Simulation summary

Task: estimate the DFT-PBEsol result for a two-dimensional structure of Bi2Se3 (dibismuth triselenide).
Answer: valence band maximum below the vacuum level 5.62 eV

Task: estimate the WC result for a two-dimensional structure of BiSb5Se9 (+2.4% uniaxial strain in its plane, at right angles to a shortest lattice vector, other dimensions held).
Answer: valence band maximum below the vacuum level 5.49 eV

Q: What does rev-vdW-DF2 give for a sheet of GeSe?
A: The valence band maximum below the vacuum level is 4.68 eV.

Task: estimate the DFT-PBEsol result for a two-dimensional structure of CdGeBr6.
Answer: valence band maximum below the vacuum level 6.92 eV

Task: estimate the DFT (r2SCAN) result for a two-dimensional structure of VS2 (vanadium(IV) sulfide).
Answer: valence band maximum below the vacuum level 6.28 eV

Q: What does DFT (LDA) give for a two-dimensional structure of HgPbSe2 (-1.5% biaxial strain in its plane) (remark: doubtful)?
A: The valence band maximum below the vacuum level is 5.45 eV.

Task: estimate the LAK result for a two-dimensional structure of InSbSeTe2.
Answer: valence band maximum below the vacuum level 5.04 eV

Q: What does RPBE give for a two-dimensional structure of ordered Sb2Se0.5Te2.5 (+2% biaxial strain in its plane)?
A: The valence band maximum below the vacuum level is 4.81 eV.

Q: What does DFT (LDA) give for a two-dimensional structure of HSnPS3?
A: The valence band maximum below the vacuum level is 5.93 eV.

Task: estimate the hybrid DFT (HSE06) result for a two-dimensional structure of SnO2 (tin(IV) oxide) (+2% uniaxial strain in its plane, at right angles to a shortest lattice vector).
Answer: valence band maximum below the vacuum level 9.55 eV

Q: What does DFT-PBE give for a two-dimensional structure of TiPbBr6 (+3.2% uniaxial strain along a shortest lattice vector, other dimensions held)?
A: The valence band maximum below the vacuum level is 6.64 eV.

Task: estimate the AM05 result for a sheet of B2PN (+1.5% biaxial strain in its plane).
Answer: valence band maximum below the vacuum level 5.09 eV

Task: estimate the DFT (r2SCAN) result for a two-dimensional structure of GeSSe (remark: doubtful).
Answer: valence band maximum below the vacuum level 6.34 eV

Q: What does HSE06@PBE give for a two-dimensional structure of SnHf2S3Se3 (+1.5% biaxial strain in its plane)?
A: The valence band maximum below the vacuum level is 6.59 eV.

Q: What does DFT (r2SCAN) give for a two-dimensional structure of BiSbS3?
A: The valence band maximum below the vacuum level is 6.11 eV.

Task: estimate the DFT (r2SCAN) result for a sheet of H2CdO2 (+2% biaxial strain in its plane).
Answer: valence band maximum below the vacuum level 4.77 eV

Q: What does HSEsol give for a two-dimensional structure of In2S3 (diindium trisulfide)?
A: The valence band maximum below the vacuum level is 6.51 eV.

Task: estimate the DFT (LDA) result for a two-dimensional structure of WSSe (remark: doubtful).
Answer: valence band maximum below the vacuum level 6.03 eV

Q: What does r2SCAN+rVV10 give for a two-dimensional structure of ordered Sn0.5Ge0.5Se (+3% biaxial strain in its plane)?
A: The valence band maximum below the vacuum level is 5.30 eV.

Q: What does DFT-PBE give for a two-dimensional structure of PtSe2 (platinum(IV) selenide) (+2.4% uniaxial strain in its plane, at right angles to a shortest lattice vector, other dimensions held)?
A: The valence band maximum below the vacuum level is 5.67 eV.

Task: estimate the MS2 result for a two-dimensional structure of Sc2SeTe2.
Answer: valence band maximum below the vacuum level 5.64 eV

Q: What does revPBE+D3 give for a sheet of PbBi2Se4?
A: The valence band maximum below the vacuum level is 5.94 eV.

Q: What does hybrid DFT (HSE06) give for a sheet of BiAsSeTe2?
A: The valence band maximum below the vacuum level is 5.30 eV.

Q: What does DFT (r2SCAN) give for a two-dimensional structure of Bi2SnTe4?
A: The valence band maximum below the vacuum level is 5.26 eV.

Task: estimate the HSE06@PBE result for a sheet of GeBi2Te4 (remark: doubtful).
Answer: valence band maximum below the vacuum level 4.79 eV

Q: What does DFT-PBE give for a sheet of Ge2PBr (+2.4% biaxial strain in its plane)?
A: The valence band maximum below the vacuum level is 5.47 eV.

Q: What does DFT-PBE give for a sheet of SnMgO2 (-3% uniaxial strain along a shortest lattice vector) (remark: doubtful)?
A: The valence band maximum below the vacuum level is 3.54 eV.

Task: estimate the DFT-PBE result for a sheet of MnNiP2S6 (+2% uniaxial strain along a shortest lattice vector).
Answer: valence band maximum below the vacuum level 5.35 eV

Q: What does DFT-PBEsol give for a two-dimensional structure of HfSe2 (hafnium(IV) selenide)?
A: The valence band maximum below the vacuum level is 5.47 eV.

Task: estimate the optB86b-vdW result for a two-dimensional structure of ordered W0.5Mo0.5Se2 (-1.6% biaxial strain in its plane).
Answer: valence band maximum below the vacuum level 5.34 eV

Q: What does hybrid DFT (HSE06) give for a two-dimensional structure of BeSiCSe (on the lattice of BeSiCTe) (remark: doubtful)?
A: The valence band maximum below the vacuum level is 5.84 eV.

Q: What does hybrid DFT (HSE06) give for a two-dimensional structure of Sn2S2SeTe (remark: doubtful: the step to a band edge, which was taken from another method's bands, may not hold here)?
A: The valence band maximum below the vacuum level is 5.32 eV.